Compound & Functional & Remark & Result \\
\hline
gas-phase reaction GaCl3(SMe2) → GaCl3 + Me2S & PBE0-D3(BJ) & this method missed its lab check & bond dissociation energy at 298 K (as an enthalpy) 115.4 kJ/mol; reaction entropy at a temperature of 298 K and a pressure of 1 bar 155 J/(mol K) \\
gas-phase reaction TaCpCl4 → TaCl4 + Cp & ωB97M(2)//PBE0-D3(BJ) & not checked against measurements & bond dissociation energy at 298 K (as an enthalpy) 302.6 kJ/mol \\
gas-phase reaction InF3(PMe3) → InF3 + PMe3 & ωB97M-V//PBE0-D3(BJ) & this method missed its lab check & bond dissociation energy at 298 K (as an enthalpy) 151.5 kJ/mol; reaction free energy at 298 K and 1 bar 112 kJ/mol; reaction free energy at 500 K and 1 bar 82 kJ/mol; reaction free energy at 700 K and 1 bar 53 kJ/mol \\
the gas-phase reaction Sn(NMe2)4 → Sn(NMe2)3 + NMe2 & CCSD(T)//PBE0-D3(BJ) & not checked against measurements & bond dissociation energy at 298 K (as an enthalpy) 243.3 kJ/mol \\
gas-phase reaction MoBr2 → MoBr + Br & r2SCAN-D4//PBE0-D3(BJ) & - & bond dissociation energy at 298 K (as an enthalpy) 325.0 kJ/mol \\
gas-phase reaction WCl5(NMe3) → WCl5 + NMe3 & ωB97M-V//PBE0-D3(BJ) & this method missed its lab check; spin-orbit coupling is treated only roughly & bond dissociation energy at 298 K (as an enthalpy) 101.3 kJ/mol; reaction free energy at 298 K and 1 bar 50 kJ/mol; reaction free energy at 500 K and 1 bar 16 kJ/mol; reaction free energy at 700 K and 1 bar -17 kJ/mol \\
gas-phase reaction ReI3 → ReI2 + I & r2SCAN-D4//PBE0-D3(BJ) & - & bond dissociation energy at 298 K (as an enthalpy) 217.4 kJ/mol \\
the gas-phase reaction PtI → Pt + I & r2SCAN-D4//PBE0-D3(BJ) & not checked against measurements; spin-orbit coupling is treated only roughly; a ground state's spin is unsure; the program warned about an electronic state & bond dissociation energy at 298 K (as an enthalpy) 251.4 kJ/mol \\
gas-phase reaction TiCp2(OMe)2 → TiCp2(OMe) + OMe & ωB97M(2)//PBE0-D3(BJ) & not checked against measurements & bond dissociation energy at 298 K (as an enthalpy) 294.6 kJ/mol \\
gas-phase reaction SiH2(NMe2)2 → SiH(NMe2)2 + H & CCSD(T)//PBE0-D3(BJ) & - & bond dissociation energy at 298 K (as an enthalpy) 386.8 kJ/mol \\
the gas-phase reaction InMe(OMe)2 → In(OMe)2 + Me & ωB97M(2)//PBE0-D3(BJ) & not checked against measurements & bond dissociation energy at 298 K (as an enthalpy) 263.4 kJ/mol \\
gas-phase reaction Hf(allyl)(NMe2)3 → Hf(NMe2)3 + allyl & CCSD(T)//PBE0-D3(BJ) & not checked against measurements; the program warned about an electronic state & bond dissociation energy at 298 K (as an enthalpy) 287.5 kJ/mol \\